Simulation summary

crystal & space group & method & energy of mixing from SrAlSiH and SrGaSiH in the P3m1 structure [meV/atom] \\
\hline
GaAl$_3$Sr$_4$Si$_4$H$_4$ & P3m1 & DFT-PBEsol & 1.438 \\